aqueous oxidation of the Si-H bond in SiF3-H by H2O2 with NH3, 3 extra explicit H2O, preassociated etchant at 1 mol/L, multistep oxidation by LC-ωPBE-D3(BJ)/SMD//B3LYP-D4 (remark: this method missed its lab check; the change with temperature is unreliable) => log10 of the per-bond transition state theory rate in s⁻¹ at 80 °C with 1 M preformed etchant complex -3.2
rupture of the Si–O linkage of Si(CH2CH2CF3)(CH3)2–OSiH3 by aqueous HF accompanied by H3O⁺, as a cluster model of a silylated oxide or low-k film, adduct-free direct pathway, 1 M etchant as a preformed complex, 3 added explicit waters by LC-ωPBE-D3(BJ)/SMD//B3LYP-D4 (remark: this method missed its lab check; the change with temperature is unreliable) => log10 of the per-bond transition state theory rate in s⁻¹ at 80 °C with 1 M preformed etchant complex -1.4
the aqueous oxidation of the Si-C bond of SiF3-CH2SiH3 (a cluster model of SiC or SiCO) by H2O2 with F⁻, 3 further explicit waters, etchant at 1 mol/L, its parts already together, multistep oxidation by PBE0-D3(BJ)/SMD//B3LYP-D4 (remark: this method missed its lab check; the change with temperature is unreliable) => log10 of the per-bond transition state theory rate in s⁻¹ at 80 °C with 1 M preformed etchant complex -3.5
HF2⁻-mediated Si–O bond scission in the SiO2 model cluster Si(OH)2F-OSiH3 in water, 2 additional explicit water molecules, 1 M etchant, associative mechanism by ωB97M-V/C-PCM//B3LYP-D4 (remark: this method missed its lab check; the change with temperature is unreliable; rough, as its top isn't a saddle) => lg(k/s⁻¹) per bond from Eyring theory at 80 °C and c(etchant) = 1 mol/L 7.0
germanium Ge-Ge bond oxidation (aqueous, oxidizer H2O2, cluster model Ge(OH)F2-GeH3), 3 additional explicit water molecules, 1 M etchant, stepwise oxidation by r²SCAN-D4/SMD//B3LYP-D4 (remark: this method missed its lab check; the change with temperature is unreliable; B3LYP-D4 and ωB97M-V disagree, so the saddle may be misplaced; a lower path may exist; ωB97M-V's barriers for Ge and SiGe are far above those from measured etch rates) => lg(k/s⁻¹) per bond from Eyring theory at 80 °C and c(etchant) = 1 mol/L 0.6
the aqueous cleavage of the Si-O bond of SiF3-OZr(OH)3 (a cluster model of a silicate of Zr) by HF2⁻, 3 further explicit waters, etchant at 1 mol/L, associative path by ωB97M-V/C-PCM//B3LYP-D4 (remark: this method missed its lab check; the change with temperature is unreliable; the metal has fewer neighbors than in many solids, so may react far more easily than its film; the metal may hold too few waters; forms with a further bridge, which can be much lower, were left out) => lg(k/s⁻¹) per bond from Eyring theory at 80 °C and c(etchant) = 1 mol/L 5.4
SiGe etching by aqueous HF2⁻ plus NH4⁺ (cluster Ge(SiH3)3-SiH3, Ge-Si bond broken), adduct-free direct pathway, 1 M etchant as a preformed complex, 3 added explicit waters by r²SCAN-D4/SMD//B3LYP-D4 (remark: this method missed its lab check; the change with temperature is unreliable; ωB97M-V's barriers for Ge and SiGe are far above those from measured etch rates) => log10 of the per-bond transition state theory rate in s⁻¹ at 80 °C with 1 M preformed etchant complex -15.5
SiCN etching by aqueous OH⁻ plus N(CH3)4⁺ (cluster Si(CH2SiH3)(OH)2-NHSiH3, Si-N bond broken), associative mechanism, 3 additional explicit waters, preformed etchant complex at 1 mol/L by ωB97M-V/C-PCM//B3LYP-D4 (remark: this method missed its lab check; the change with temperature is unreliable; ωB97M-V's Si-N barriers are far below those from measured etch rates) => log10 of the per-bond transition state theory rate in s⁻¹ at 80 °C with 1 M preformed etchant complex 1.1